First-principles data

Mg₂Zr₂PdAuIn₂ (P4̄m2) | GGA-PBEsol (remark: doubtful) | ΔE_mix vs. F4̄3m MgZrPdIn and F4̄3m MgZrAuIn: -6.748 meV atom⁻¹